CH2(a) → CH(a) + H(a) on the Co(0001) facet by rev-vdW-DF2 (remark: this method missed its lab check) → forward activation barrier from the adsorbed reactant 0.19 eV
elementary step chain-C6* → CCCC* + C2* over Mo(110), chain-C6: a chain of bare carbon atoms by RPBE//rev-vdW-DF2 → forward activation barrier from the adsorbed reactant 0.64 eV
CH3C(CH2)CH3(a) → CH3C(CH2)CH2(a) + H(a) on the Ru(10-11) facet by rev-vdW-DF2 (remark: this method missed its lab check) → forward activation barrier from the adsorbed reactant 0.20 eV, transition-state energy relative to the gas-phase reactant -1.39 eV
bond cleavage in MoO(NH2)Cl3* yielding MoO(NH2)Cl2* and Cl* on the Mo/N-terminated (001) facet of β-phase Mo2N by rev-vdW-DF2 (remark: this method missed its lab check) → forward activation barrier from the adsorbed reactant 0.17 eV
CH2CC(a) → CHCC(a) + H(a) on the Si-terminated (110) face of Mo5Si3 by optB88-vdW//rev-vdW-DF2 (remark: the same calculation in rev-vdW-DF2 missed its lab check) → forward activation barrier from the adsorbed reactant 1.10 eV
CFO(a) → CO(a) + F(a) on the W(110) facet by r2SCAN+rVV10//rev-vdW-DF2 (remark: the same calculation in rev-vdW-DF2 missed its lab check) → forward activation barrier from the adsorbed reactant 0.27 eV
reaction AlH(N(CH3)3)* → Al(N(CH3)3)* + H* on Al-terminated θ-CuAl2(001) by RPBE//rev-vdW-DF2 (remark: the surface itself rearranges) → forward activation barrier from the adsorbed reactant 0.39 eV
CF3C(O)CC(O)CF(O)O(a) → CF3C(O)CC(O)CFO(a) + O(a) on the Cu(111) facet by optB88-vdW//rev-vdW-DF2 (remark: the same calculation in rev-vdW-DF2 missed its lab check) → forward activation barrier from the adsorbed reactant 0.32 eV
the reaction cyclo[CH(SiH)CHCHCHCH]* → (Cp)* + SiH* on Co/Si-terminated CoSi(100) by r2SCAN+rVV10//rev-vdW-DF2 (remark: the same calculation in rev-vdW-DF2 missed its lab check; the slab's lower magnetic state isn't used) → forward activation barrier from the adsorbed reactant 0.86 eV
CH2C(CH)OH(a) → CH2C(CH)O(a) + H(a) on the Ni(111) facet by optB88-vdW//rev-vdW-DF2 (remark: the same calculation in rev-vdW-DF2 missed its lab check) → forward activation barrier from the adsorbed reactant 0.97 eV
the reaction Al(acac)I* → AlI* + acac* on Al/Rh-terminated RhAl(110), acac: acetylacetonate by RPBE//rev-vdW-DF2 (remark: a pose with a barely broken bond is lower) → forward activation barrier from the adsorbed reactant 1.81 eV
(CH3)3CN ligand loss from Ta((CH3)3CN)(NH)* to give Ta(NH)* and (CH3)3CN* on the N-terminated ε-TaN(10-11) surface by r2SCAN+rVV10//rev-vdW-DF2 (remark: the same calculation in rev-vdW-DF2 missed its lab check; the saddle has no imaginary mode on a rigid slab) → forward activation barrier from the adsorbed reactant 1.33 eV